DFT results

Calculations on LaInCu₂Te₄ (space group P2/m) (at the lattice parameters of YInCu₂Te₄) with M08-HX yield a calculated smallest direct gap of 2.709 eV and a median energy of the optical transitions of 6.163 eV.

Calculations on Na3Cu3Sb2Se2S6 (space group P1) with B3LYP yield a calculated smallest direct gap of 1.696 eV.

Calculations on PbZnSSe (space group P63mc) with TASK yield a calculated smallest direct gap of 2.780 eV.

Calculations on InAlAs₂ (space group P3m1) ((112̄0) in-plane biaxial strain of -3%, no out-of-plane cell relaxation) with DD-RSH-CAM yield a calculated smallest direct gap of 1.677 eV.

Calculations on PbMgSe₂ (space group Pmmn) (strained +3% in shear between [010] and [100]) with rev-vdW-DF2 yield a calculated smallest direct gap of 1.317 eV.

With B1WC, we obtain for NaLi₂AcP₂ (space group P3̄m1) a calculated smallest direct gap of 1.948 eV.

With HSE06+D3(BJ), we obtain for C₆H₈Al₂O₄ (space group P1̄) (+2% [001] uniaxial strain, lateral dimensions fixed) a calculated smallest direct gap of 4.401 eV and a hole mass (harmonic mean over directions) of 1.173 m_e.

With revTPSS, we obtain for MgCd₂Sn₂Se₅ (space group R3̄m) (remark: doubtful: the gap is so narrow that the bands may be crossed or inverted) a calculated smallest direct gap of 0.421 eV.